Calculated properties

Compound, Case, Functional, Remark, "Et − Ev (+2/0), Ge [eV]", "Trap level depth Ec − Et for the +2/0 transition, relative to Ec of germanium [eV]", "E(+2/0) − EV, with EV of amorphous GeO2 [eV]", (+2/0) charge transition level below the CBM of amorphous GeO2 [eV]
regular Ge-Ge bond near the Ge(001)/GeO2 interface (nitrided GeO2), "1.1 Å into the Ge from interface 2, at a site bonded to 3 Ge + 1 N", DFT-HSE06, one site in one model; one charge is only metastable; this method missed its lab check, -0.58, 1.24, 2.77, 2.42